Crystal	System	Functional	Remark	Bond length P-O (the shortest at the defect) [Å]	Bond length O-O (at the defect) [Å]	Net spin moment [μB]
quartz-type germanium oxide	V_Ge-P_Ge complex, charge state -1, C1 symmetry	r2SCAN	further local modes may be missing	1.463	1.470	0